Computed values

With transition-state theory on optB88-vdW//r2SCAN+rVV10, we obtain for the reaction [C2H6N]* + Hf(NEtMe)4 → NEtMe* + [C2H6N]Hf(NEtMe)3 (Hf(NEtMe)4 = tetrakis(ethylmethylamido)hafnium) at a full inhibitor layer of bis(dimethylamino)dimethylsilane (bound by SiMe2(NMe2)2 → SiC4H12N* + C2H6N*; 1.3 per nm²) on bare W(110) (1.48 nm² cell, gas at 10 Pa) (remark: not checked against measurements; from a constrained structure, not a true saddle; with estimated vibrations) a log10[k(250 °C)/s⁻¹] for the adsorbed precursor state reacting of -23.6.
With transition-state theory on ωB97M-V//r2SCAN+rVV10, we obtain for the reaction [C2H3O2]* + RuCpEt(CO)2 → [C2H3O2]Ru(C5H5)Et(CO)* + CO (RuCpEt(CO)2 = dicarbonyl(cyclopentadienyl)(ethyl)ruthenium) at a full inhibitor layer of acetic acid (bound by AcOH + OH* → C2H3O2* + H2O; 0.7 per nm²) on amorphous SiO2 with a methylated surface, used as a model of SiOCH, having 2.8 Si-CH3 and 1.4 OH per square nanometer (at a gas pressure of 10 Pa, in a 1.45 nm² simulation cell) (remark: not checked against measurements; an unconfirmed saddle; one patch of a glass that a learned potential made; the slab may have a lower form; with estimated vibrations) a log10[k(250 °C)/s⁻¹] for the adsorbed precursor state reacting of -9.6.
Calculations on the reaction butanal → butanal* (bound by its C and its O) on amorphous Al2O3 with 7.2 OH/nm² (at a gas pressure of 10 Pa, in a 1.11 nm² simulation cell) with transition-state theory on rev-vdW-DF2//r2SCAN+rVV10 (remark: this method missed its lab check on sticking probabilities; includes a surface proton's move; one patch of a glass that a learned potential made; the slab has a lower form; with estimated vibrations) yield a log10[k(250 °C)/s⁻¹] for the adsorbed precursor state reacting of 7.1.
Calculations on the reaction MoO2Cl2 → MoO2Cl* + Cl* on hydroxylated m-ZrO2(-111) with 4.5 × 10¹⁴ bridging OH/cm² (at a gas pressure of 10 Pa, in a 1.33 nm² simulation cell) with transition-state theory on rev-vdW-DF2//r2SCAN+rVV10 (remark: this method missed its lab check on sticking probabilities; includes a rearrangement of the surface; other bonds change too; with estimated vibrations) yield a log10[k(250 °C)/s⁻¹] for the adsorbed precursor state reacting of 7.7.
Calculations on the reaction Mo(CO)6 → Mo(CO)5* + CO at a full inhibitor layer of 1,2,4-triazole (bound by triazole + NH2* → C2H2N3* + NH3; 3.4 per nm²) on amorphous Si3N4 with surface densities of 4.3 NH2 and 4.3 NH per nm² (at a gas pressure of 10 Pa, in a 1.16 nm² simulation cell) with transition-state theory on HSE06-D3(BJ)//r2SCAN+rVV10 (remark: not checked against measurements; its edge-sharing tetrahedra may be unusually reactive; one patch of a glass that a learned potential made; the slab has a lower form; with estimated vibrations) yield a log10[k(250 °C)/s⁻¹] for the adsorbed precursor state reacting of -4.6.
With transition-state theory on optB88-vdW//r2SCAN+rVV10, we obtain for the reaction AlEt3 → AlEt2* + Et* (AlEt3 = triethylaluminium) at a full inhibitor layer of butanethiol (bound by BuSH → C4H9S* + ½ H2; 5.9 per nm²) on bare Mo(110) surface (at a gas pressure of 10 Pa, in a 1.54 nm² simulation cell) (remark: not checked against measurements; a higher saddle may lie on the way; an unconfirmed saddle; the inhibitors move aside, over an unknown barrier; with estimated vibrations) a log10[k(250 °C)/s⁻¹] for the adsorbed precursor state reacting of -22.5.
With transition-state theory on HSE06-D3(BJ)//r2SCAN+rVV10, we obtain for the reaction O-H* + HfCp(NMe2)3 → O-Hf(C5H5)(NMe2)2* + HNMe2 (HfCp(NMe2)3 = (cyclopentadienyl)tris(dimethylamido)hafnium) at a full inhibitor layer of HCOOH (bound by HCOOH + OH* → CHO2* + H2O; 6.7 per nm²), less one molecule per cell, on amorphous HfO2 with 6.7 OH/nm² (at a gas pressure of 10 Pa, in a 1.19 nm² simulation cell) (remark: not checked against measurements; a lower path may exist; a surface atom is drawn up, over an unknown barrier; from a constrained structure, not a true saddle; one patch of a glass that a learned potential made; other bonds change too; the top may be a constrained point on the way into the layer; with estimated vibrations) a log10[k(250 °C)/s⁻¹] for the adsorbed precursor state reacting of -13.6.
Calculations on the reaction Ru(dmbd)(CO)3 → C9H9O3Ru* + H* (by C-H scission, on the surface's metal atoms; Ru(dmbd)(CO)3 = tricarbonyl(2,3-dimethylbutadiene)ruthenium) on (2×2)-O/Ru(0001) with 1/4 ML of O at hcp sites (at a gas pressure of 10 Pa, in a 1.01 nm² simulation cell) with transition-state theory on rev-vdW-DF2//r2SCAN+rVV10 (remark: this method missed its lab check on sticking probabilities; with estimated vibrations) yield a log10[k(250 °C)/s⁻¹] for the adsorbed precursor state reacting of -2.8.
With transition-state theory on HSE06-D3(BJ)//r2SCAN+rVV10, we obtain for the reaction Ru(tmm)(CO)3 → Ru(tmm)(CO)2* + CO (Ru(tmm)(CO)3 = tricarbonyl(trimethylenemethane)ruthenium) at a full inhibitor layer of (dimethylamino)trimethylsilane (bound by SiMe3(NMe2) + H* → SiC3H9* + C2H7N; 3.4 per nm²) on amorphous InGaZnO4 with 6.9 OH/nm² (at a gas pressure of 10 Pa, in a 1.16 nm² simulation cell) (remark: not checked against measurements; a structure isn't fully relaxed; from a constrained structure, not a true saddle; one patch of a glass that a learned potential made; the slab has a lower form; with estimated vibrations) a log10[k(250 °C)/s⁻¹] for the adsorbed precursor state reacting of -23.3.
With transition-state theory on rev-vdW-DF2//r2SCAN+rVV10, we obtain for the reaction O-[C3H9Si]* + MoO2Cl2 → O-MoOCl2(O[C3H9Si])* at a full inhibitor layer of (dimethylamino)trimethylsilane (bound by SiMe3(NMe2) + H* → SiC3H9* + C2H7N; 3.9 per nm²), less one molecule per cell, on amorphous Ta2O5 with 4.7 OH per nm² (1.27 nm² cell, gas at 10 Pa) (remark: not checked against measurements; one patch of a glass that a learned potential made; the slab has a lower form; with estimated vibrations) a log10[k(400 °C)/s⁻¹] for the adsorbed precursor state reacting of -1.5.